We ran MACE-MPA-0 (machine-learned potential) on LaPd2Ga (R-3m, #166) and found that its volume per atom is 21.3 Å³/atom. When PdPt2Pb2 (R-3m) is calculated with GGA-PBEsol, the compression modulus is 120 GPa. When CaAgTeCl (R-3m, #166) is calculated with LDA (remark: without LO-TO splitting), the highest optical phonon frequency at Γ is 225 cm^-1. We ran r2SCANh on Cs4Sn3PbSb4 (P3m1) (-0.8% biaxial strain in the (10-10) plane) and found that its theoretical E_gap is 0.54 eV.